{"compound": "4H-SiC(000-1) with one H on each top C atom, after adsorbing 1.0 O per nm²", "system": "removal of one surface atom as Si(g), 0.98 nm² surface cell", "method": "r²SCAN+rVV10", "remark": "not checked against measurements; a rebuilt layer, which a real surface needn't reach; an upper bound; on the hexagonally stacked one of this polytype's two terraces", "energy of removal at the most favourable site found, using surface ligands where any are needed [eV]": 9.09}
{"compound": "SrO-ended tetragonal SrTiO3(001) after HCl adsorption at 2.5 per nm² on the bare surface", "system": "removal of one surface atom as H2O(g), 1.21 nm² surface cell", "method": "RPBE//r²SCAN+rVV10", "remark": "not checked against measurements; an upper bound", "energy of removal at the most favourable site found, using surface ligands where any are needed [eV]": 0.70}
{"compound": "Ge(100)-(2×1), with one Cl on each dimer atom, after replacing 3.1 Cl per nm² by F", "system": "removal of one surface atom as GeF2(g), 1.28 nm² cell", "method": "rev-vdW-DF2//r²SCAN+rVV10", "remark": "not checked against measurements; an upper bound", "energy of removal at the most favourable site found, using surface ligands where any are needed [eV]": 2.17}
{"compound": "diamond(111), with one H on each top C atom, after adsorbing 18.3 O per nm²", "system": "removal of one surface atom as C(g), 0.88 nm² surface cell", "method": "RPBE//r²SCAN+rVV10", "remark": "not checked against measurements; an upper bound", "energy of removal at the most favourable site found, using surface ligands where any are needed [eV]": 10.79}